Calculated properties

Al in place of Hf at the 180° domain wall on (010) in polar orthorhombic (Pca21) Hf0.5Zr0.5O2, with the tetragonal pattern kept and the polar layers in register, cations ordered in planes that alternate along c, at -2% biaxial strain across the polar axis, charge -1, defect at (0, 0, 0) of the non-polar parent's cell, one defect per 53 Å² of wall / PBEsol on r²SCAN+rVV10 geometries (remark: not checked against measurements; the periodic cell distorts the wall's potential step; uncorrected for its images' field, which can attract the wall) / abs(ΔE) between the two domains 0.012 eV